## Fe4Ir4Mn4AlGa3 (space group P-43m, #215)
HSE06 results
remark: doubtful
E_mix (ref. FeIrMnGa and FeIrMnAl, both F-43m): -9.533 meV atom⁻¹